First-principles data

crystal; symmetry; case; functional; remark; result
A15 V3Sn; -; vanadium-site Ti, 1 out of 24; MS-PBEl; doubtful: it includes the strain energy of another functional's geometry; ΔE_sub -0.04 eV
Hf3ZrN; Pm-3m; -; DFT-HSE06; -; density of electronic states g(E) within roughly 0.4 eV on either side of the Fermi level 0.706 states/eV per atom
Cu1 Sr2; -; (110) thin film, thickness ≈ 8 Å, Pd substituted for the outermost Cu; DFT-HSE06; -; density of electronic states g(E) within roughly 0.2 eV on either side of the Fermi level 0.466 states/eV per atom
Co1 Ge3 Pd3 Zr2; Amm2; -; DFT (LDA); doubtful: it includes the strain energy of another functional's geometry; ΔEf -0.65 eV/atom
SnSTe; Imma; neutral Te vacancy, 36-atom cell; WC; -; density of electronic states g(E) within roughly 0.4 eV on either side of the Fermi level 0.264 states/eV per atom
Zr2TaS6; -; neutral Ta-on-Zr antisite in a sheet, 27-atom cell, from the pure elements; DFT-PBEsol; doubtful: this method may have relaxed the cell to another structure than the given one; defect formation energy 1.67 eV
ordered In0.4Al0.6P; C2; (100) facet, film thickness 17.8 Å; MACE-MPA-0 (machine-learned potential); -; E_surf 0.96 J m⁻²
thortveitite-type scandium pyrogermanate; -; Sc-site Hf, 1 out of 6; DFT-r2SCAN; -; "unit-cell parameter a 6.588 angstrom; cell parameter along the b axis 8.689 angstrom; c-axis lattice parameter 4.960 angstrom; ⟨dNN⟩ (dopant site, 6-fold coordination) 2.093 angstrom; relative change in mean atomic volume 1.123 %"